| compound | space group | method | remark | result |
|---|---|---|---|---|
| Cs<sub>2</sub>PuCl<sub>5</sub> | Pnma | r2SCAN+U | - | net spin moment 0.62 μB per atom |
| K<sub>4</sub>UNb<sub>3</sub>O<sub>12</sub> | Im-3m | r2SCAN+U | - | net spin moment 0.00 μB per atom |
| PtAgAu<sub>2</sub> | Cmmm | DFT (r2SCAN) | - | calculated band-gap energy (incl. SOC) 0.00 eV |
| MgCu2-type YPt<sub>2</sub> | - | DFT (r2SCAN) | - | formation energy per atom -1.17 eV atom⁻¹ |
| H<sub>2</sub>ICl<sub>2</sub> | C2/c | r2SCAN+rVV10 | - | hydrogen 1s occupation number per atom 0.4; H 1s-band center vs. E<sub>F</sub> (occupied states) -6.65 eV; iodine 5p occupation number per atom 5.0; I 5p-band center vs. E<sub>F</sub> (occupied states) -2.11 eV; chlorine 3p occupation number per atom 5.3; Cl 3p-band center vs. E<sub>F</sub> (occupied states) -3.58 eV |
| ZnNiSnO<sub>4</sub> | Imma | r2SCAN+U | - | single-crystal elastic constant C44 94.9 GPa; single-crystal elastic constant C55 77.7 GPa; single-crystal elastic constant C66 52.1 GPa |
| CaYFe<sub>2</sub>O<sub>6</sub> | Pmn2<sub>1</sub> | r2SCAN+U | - | a-axis electron effective mass 0.55 m_e; m<sub>e</sub>*[010] 1.2 m_e; electron effective mass along c 1.4 m_e |
| Zr<sub>2</sub>Ti<sub>2</sub>SbAs | I4mm | DFT (r2SCAN) | - | free-carrier plasma frequency 3.22 eV; √⟨v_F²⟩ 3.78 ×10⁵ m/s; resistivity–mean free path product (ρλ) 18.6 ×10⁻¹⁶ Ω m²; plasma frequency along the direction where it is lowest 1.88 eV; maximum plasma energy ħω_p 3.72 eV; ρλ product along the best axis 14.1 ×10⁻¹⁶ Ω m² |
| YNi<sub>5</sub>Al<sub>7</sub> | Imm2 | DFT (r2SCAN) | metallic, and in good metals electrons carry most of the heat | B/G ratio 1.53; compressional wave velocity 7.06 km/s; transverse wave speed c<sub>T</sub> 4.18 km/s; mean acoustic wave velocity 4.63 km/s; Debye temperature 575 K; κ<sub>ph</sub>,min 1.5 W/(m K) |
| K<sub>2</sub>Zn<sub>2</sub>Mo<sub>3</sub>O<sub>12</sub> | P2<sub>1</sub>/c | hybrid DFT (HSE06) | - | calculated smallest valence-to-conduction band separation at the same k-point 5.08 eV; calculated band-gap energy (incl. SOC) 5.06 eV |
| Y<sub>3</sub>SeS<sub>2</sub> | Immm | DFT (r2SCAN) | - | Y 4d contribution to N(E<sub>F</sub>) in states per eV per Y atom 0.75; Se 4p contribution to N(E<sub>F</sub>) in states per eV per Se atom 0.078; S 3p contribution to N(E<sub>F</sub>) in states per eV per S atom 0.074 |
| KNpO3 | Pnma | r2SCAN+U | - | magnetization 0.29 T |